compound & theory & result \\
\hline
substitutional Ir atom in the top layer of Pt(111) & rev-vdW-DF2 & Ir z-coordinate relative to the top atoms of the clean slab (positive towards vacuum) -0.13 Å; distance of Ir from the ideal lattice position 0.13 Å; Ir–Pt NN distance 2.71 Å; Ir Bader charge 0.11 e; maximum host-atom displacement 0.03 Å \\
Ir_Rh in Rh(100) (site depth 1.8 Å) & rev-vdW-DF2 & Ir z-coordinate relative to the top atoms of the clean slab (positive towards vacuum) -1.81 Å; distance of Ir from the ideal lattice position 0.02 Å; Ir–Rh NN distance 2.64 Å; Ir Bader charge -0.06 e; maximum host-atom displacement 0.01 Å \\